hydroxylated monoclinic HfO2(-111), with 2.3 terminal OH and 2.3 bridging OH per nm², surface O atom (bonded to 3 Hf, and to Hf of the adsorbate; 1.3 Å below the adsorbate-free surface's top heavy atom) beside intact adsorbed HfBr4, coverage 0.76 per nm² | r²SCAN on r²SCAN+rVV10 geometries (remark: at best metastable, as a reacted form is lower; a bond of the surface opens) | Bader charge of O (ground state) -1.38 e | Bader charge of O (with the core hole, counting its charge) -0.84 e
clean m-ZrO$_{2}$(-111), surface O atom (bonded to H and 2 Zr; donating an H bond to O; 0.1 Å above the adsorbate-free surface's top heavy atom) beside reacted H2O (split into OH (on Zr) and H (on O)), adsorption density 0.75 nm⁻² | r²SCAN on r²SCAN+rVV10 geometries (remark: other products may be lower) | Bader charge of O (ground state) -1.35 e | Bader charge of O (with the core hole, counting its charge) -0.83 e